Computed values

formula, case, method, "computed direct gap Eg,dir [eV]"
MoS2, "sheet, two layers, turned 180°, S over S", LDA, 1.861
PbSe, "nanosheet, bilayer, parallel stacking, Pb over Se", HSE06, 1.028
BiInSeTe2, "nanosheet, bilayer, parallel stacking, Te over In", PBEsol+D3, 0.507
SnS2, "nanosheet, bilayer, parallel stacking, S over Sn", MS2, 1.964